compound  symmetry  system  theory  remark  result
Ru1 Ti1  Pm-3m  molybdenum diffusion by exchange with a vacancy, on Ti's site, paired with a vacancy of Ti, rich limits set by the pure elements or spontaneous vacancies, ignoring other compounds  optB86b-vdW on r²SCAN geometries  the same calculation in r2SCAN missed its lab check; diffusion in real samples may be far faster  activation energy of diffusion with equilibrium vacancies, Ru-rich 4.84 eV; activation energy of diffusion with equilibrium vacancies, Ti-rich 6.37 eV
surface decomposition of NH2* to NH* + H* on the Al termination of Al3Ti(110)  -  -  optB88-vdW//rev-vdW-DF2  not checked against measurements  reaction energy for separately adsorbed reactants and products -0.22 eV
amorphous In-Sn-Zn oxide (In:Sn:Zn = 1:1:1)  -  -  DD-PBE0  a learned potential made the glass; not checked against measurements  ε_∞ 3.91
surface decomposition of SiHCl3* to SiCl3* + H* on the Si termination of Mo5Si3(110)  -  -  RPBE//rev-vdW-DF2  not checked against measurements  reaction energy for separately adsorbed reactants and products -0.89 eV
bulk CoCl2 crystal  R-3m  etch reaction CoCl2(s) + H2(g) → CoHCl(g) + HCl(g)  RPBE//r²SCAN+rVV10  only r2SCAN+rVV10 has a lab check's verdict; a structure isn't fully relaxed  overall reaction energy per removed atom 2.36 eV
bare W(110)  -  reaction [O]* + Mo(CO)6 → [O]Mo(CO)5* + CO at a full inhibitor layer of CF3COOH (bound by CF3COOH → C2OF3* + O* + ½ H2; 3.4 per nm²), less one molecule per cell,, 1.48 nm² cell, gas at 10 Pa  transition-state theory on rev-vdW-DF2//r²SCAN+rVV10  not checked against measurements; an upper limit; with estimated vibrations  log10 γ (γ = reaction probability per collision) at 250 °C -1.8
gaseous Fe(CO)3  -  name: tricarbonyliron  ωB97X-D3(BJ)  -  zero-point vibrational energy (ZPVE) 0.638 eV; lowest normal-mode frequency (harmonic) 64 cm⁻¹; harmonic wavenumber of the highest-frequency mode 2187 cm⁻¹
H-passivated Si(001)-(2×1)  -  reaction GeH2(g) + H* → GeH3* (insertion in a surface bond) at a surface Ge atom next to Si, 2.36 nm² cell  r²SCAN+rVV10  -  difference in zero-point energy between the transition state and the adsorbed state -0.03 eV; ZPE(TS) − ZPE(separated reactants) 0.06 eV; ΔE_ZPE of adsorption, prior to reaction 0.09 eV; ΔE_ZPE of the product state, referenced to the separated reactants 0.14 eV
cubic diamond (carbon)  -  substitutional silicon dopant paired with a substitutional nitrogen dopant, charge -1, atom: N with 2 C at 1.38 Å and 1 Si at 1.62 Å, part of the defect  HSE06 ΔSCF on r²SCAN geometries  such values missed their lab check  ΔE_B(N 1s) relative to N_C (q = +1) -6.82 eV
underdense amorphous InGaZnO4 of density 5.53 g/cm³  -  O atom (bonded to 1 In, 1 Ga and 1 Zn; 3.12 Å from the defect) at interstitial H (charge -1; as a hydroxyl; nearest metals Ga at 2.4 Å, In at 2.6 Å, In at 2.7 Å, Ga at 2.7 Å and Ga at 2.9 Å)  DFT (r2SCAN)  not checked against measurements; a learned potential made the glass; metals trap two of the electrons, and in HSE06 such forms are almost never as stable as charge +1; without the cell's charged background, about 0.2 eV higher per unit of positive charge; with the core hole its sign may differ  O 1s XPS binding energy shift (initial-state approximation) referenced to the mean of all O sites in the defect-free film -0.17 eV; ΔE_B(O 1s, initial state) with respect to the same site in the defect-free cell -0.16 eV
ZB gallium(III) arsenide  -  interstitial aluminum atom, in the lowest form on its migration path  DFT (r2SCAN)  a rival form or path lies close; this method missed its lab check  Ω_rel for q = +1 with E_F at the valence-band maximum 20.5 Å3; relaxation volume for q = +1, E_F at the CBM 38.3 Å3
the reaction cyclo[C(CH2CH3)CH2CH2CH2CH]* → cyclo[C(CH2CH3)CH2CH2CHCH]* + H* on Ni/Si-terminated NiSi(010) (axes b < a < c)  -  -  optB88-vdW//rev-vdW-DF2  not checked against measurements  reaction energy for separately adsorbed reactants and products 0.32 eV
bare (100) surface of TiN  -  ordered monolayer of the phosphonic acid C12H27O3P (R-PO(OH)2 → RPO3* + H2, R = dodecyl), 3.74 molecules per nm², 1 per cell  optB88-vdW on rev-vdW-DF2 geometries  this kind of calculation missed its lab check; such changes were mostly too negative; noisy by about 0.05 eV  change in work function after coating (Δφ) 0.69 eV
bare Co(0001) surface  -  N atom (bonded to H and 2 C, and to Co of the surface) of intact adsorbed pyrrole, coverage 1.19 per nm²  r²SCAN on r²SCAN+rVV10 geometries  -  Q_Bader of N (ground state) -1.23 e; Q_Bader of N (final state, incl. core-hole charge) -1.24 e; Bader electrons gained by the adsorbate upon core-hole creation (overestimates the charge transfer) 0.76
the aqueous oxidation of the Ge-Si bond of Ge(SiH3)(OH)2-SiH3 (a cluster model of SiGe) by HOCl  -  3 further explicit waters, etchant at 1 mol/L, multistep oxidation  ωB97M-V/C-PCM//B3LYP-D4  this method missed its lab check; ωB97M-V's barriers for Ge and SiGe are far above those from measured etch rates  ΔG‡ at 25 °C (maximum rise in G from the reactants or any prior minimum) 66.8 kJ/mol; log10 k (Eyring, per bond, k in s⁻¹, 25 °C, 1 M etchant) 1.1
reaction RuO2* → RuO* + O* on Al-terminated RuAl(100) precovered with 20.5 O per nm²  -  1.07 nm² cell  harmonic transition-state theory on optB88-vdW//rev-vdW-DF2  the same calculation in rev-vdW-DF2 missed its lab check on clean surfaces' barriers; the surface itself rearranges; the layer rearranges into a higher form than its reference, and a lower one may exist; an adsorbed state may be short-lived; the layer has a lower arrangement that the search missed; may include a further rebuilding of the surface; no saddle, and the path may rise further  log10(k_f/s⁻¹) at 200 °C -10.6; log10(k_f/s⁻¹) at 300 °C -6.6; log10(k_f/s⁻¹) at 400 °C -3.7; log10 of the backward rate constant in site⁻¹ s⁻¹ at 300 °C and unit coverages -42.8
diamond-cubic germanium  Fd-3m  interstitial carbon atom, net spin 1 μB at charge +1 and 0 μB at charge 0  hybrid DFT (HSE06)  the spin is unsure  total mass-weighted distortion ΔQ (+1/0) 2.53 amu^½ Å; largest atomic displacement between the +1 and 0 charge states 0.39 angstrom
hexagonal SiC (4H, P6₃mc) containing 7.6×10²⁰ P atoms/cm³ in place of 1.56% of the Si atoms  -  periodic array of neutral dopants, site beside 4 C (quasi-cubic), at the undoped r2SCAN lattice, site symmetry 3m, no spin-orbit coupling  HSE06 on r²SCAN geometries  this method missed its lab check; another form is close in energy, and other methods may prefer it  optical effective mass along the c axis (undoped host, rigid bands, same electron concentration) 0.559 m₀; in-plane (⊥ c) electron optical mass for the rigid-band host at equal carrier concentration 0.364 m₀
missing oxygen atom in amorphous In-Zn oxide with an In-to-Zn atomic ratio of 1:3  -  153-atom sample no. 6  HISS + transition-state theory with r²SCAN prefactors  a learned potential made the glass; not checked against measurements; corrected for the glass's own relaxation  log₁₀(D / cm² s⁻¹) in charge state +2 at 100 °C -20.7; log₁₀(D / cm² s⁻¹) in charge state +2 at 200 °C -16.3; log₁₀(D / cm² s⁻¹) in charge state +2 at 300 °C -13.4; log₁₀(D / cm² s⁻¹) in charge state +2 at 400 °C -11.5
gas-phase ion-pair process e⁻ + Rh(SiH3)(CO)4 → Rh(CO)4⁺ + SiH3⁻ + e⁻  -  -  r²SCAN-D4//ωB97X-D3(BJ)  not checked against measurements  thermodynamic threshold energy at 0 K 8.25 eV
Ta-substituted 2H-MoS2 (P63/mmc, 4.17% of Mo replaced, N_Ta = 7.7×10²⁰ cm⁻³)  -  bulk layered crystal, periodic array of neutral dopants, at the undoped r2SCAN+rVV10 lattice, no spin-orbit coupling  TASK on r²SCAN+rVV10 geometries  not checked against measurements; the band edge that is followed isn't the host's outermost in this method  calculated undoped band-gap energy E_g0 1.225 eV
the midpoint of the slip by 1/6[11-2] on (111) in a random fcc Cu0.917In0.083 alloy  -  without segregation  DFT (r2SCAN)  not checked against measurements  γ-surface energy 128 mJ/m²
bare (0001)-oriented α-Al2O3 substrate  -  ordered monolayer of the phosphonic acid C12H27O3P (R-PO(OH)2 → RPO3H* + H*, R = dodecyl, H* on a surface anion), 2.56 molecules per nm², 1 per cell  rev-vdW-DF2  this kind of calculation missed its lab check; protons moved, so the layer isn't quite the equation's product; includes a rearrangement of the surface  monolayer thickness d between the uppermost atoms of the uncoated substrate and of the molecules, neglecting H 10.5 angstrom
single Ti atom on freestanding 1H-MoS2 monolayer with two adjacent S column vacancies (four S atoms missing)  -  -  rev-vdW-DF2 on r²SCAN+rVV10 geometries  the same calculation in r2SCAN+rVV10 missed its lab check  E_b at the lowest-energy site, relative to the free atom (positive = bound) 5.82 eV; transition-state energy for penetration relative to the free atom -3.91 eV; energy at the most stable site relative to an adatom on the pristine sheet -3.10 eV; transition-state energy for passing through the sheet, relative to an adatom on the pristine sheet -1.20 eV